Calculated properties

* rhombohedral SrLa2SnO6 [R-3]: WC average electron effective mass 0.49 m0
* rhombohedral Ba2BiAsO6 [R-3], using the Ba2BiSbO6 cell parameters: DFT (r2SCAN) (remark: doubtful) average electron effective mass 0.30 m0
* hexagonal KLuO2 [P63/mmc]: DFT-PBEsol average electron effective mass 0.39 m0
* orthorhombic Ba3ScAlO6 [Cmmm]: DFT-PBEsol average electron effective mass 0.94 m0